Computed values

According to r2SCAN, Ba₃F₄₈HgP₈ [Amm2] has a density of 3.24 g/cm³, an energy above competing phases of 13 meV/atom and a cohesive energy of 4.24 eV/atom.